When KNiCl₃ (Pm3̄m, no. 221) is calculated with LDA (remark: not the ground state; doubtful), the DOS near E_F (about ±0.2 eV) is 0.317 states/eV per atom.
We ran r2SCAN on ordered Ga₁.₅Al₀.₅NAs (Pm, no. 6) and found that its DOS near E_F (about ±0.2 eV) is 0.021 states/eV per atom.
When Ge₃S₄Te₂ (C2/m, no. 12) is calculated with optB88-vdW, the DOS near E_F (about ±0.2 eV) is 0.211 states/eV per atom.
We ran r2SCAN on Hf₃NiN (Cmcm, no. 63) and found that its DOS near E_F (about ±0.2 eV) is 0.422 states/eV per atom, its VRH shear modulus G is 101.6 GPa, its aggregate Young's modulus Y (VRH) is 257.3 GPa, its polycrystalline Poisson's ratio ν (Hill average) is 0.266, its longitudinal sound velocity v_l (polycrystalline) is 4.943 km s⁻¹ and its aggregate shear-wave velocity V_S is 2.789 km s⁻¹.
When Y2Sc2O (P4/mmm) (at 8 GPa) is calculated with OFR2, the DOS near E_F (about ±0.2 eV) is 0.979 states/eV per atom.
When Ti₂MoRh (Fm3̄m, no. 225) (on the lattice of Ti2MoCo) is calculated with OFR2, the DOS near E_F (about ±0.2 eV) is 0.852 states/eV per atom and the ⟨v_F⟩ is 3.685 10⁵ m/s.
When bcc Sr (-1.5% biaxial strain in the (111) plane) is calculated with LDA, the DOS near E_F (about ±0.2 eV) is 0.982 states/eV per atom, the ⟨v_F⟩ is 3.330 10⁵ m/s, the energy difference ΔE with respect to the unstrained lattice is 2.642 meV per atom and the ⟨σ_∥⟩ (tension positive) is -0.588 GPa.
When CrB-type NbB (Cmcm, no. 63) is calculated with OFR2, the DOS near E_F (about ±0.2 eV) is 0.238 states/eV per atom and the ⟨v_F⟩ is 5.869 10⁵ m/s.